Formula & Case & Functional & Remark & Oxygen-17 quadrupolar coupling C_Q [MHz] \\
\hline
InGaZnO$_{4}$ in a low-density amorphous state at 4.75 g/cm³ & O atom (bonded to 2 In and 2 Zn at 1.99 to 2.40 Å), no defects, quench #5 & LAK on r2SCAN geometries & such values missed their lab check; a learned potential made the glass & 2.54 \\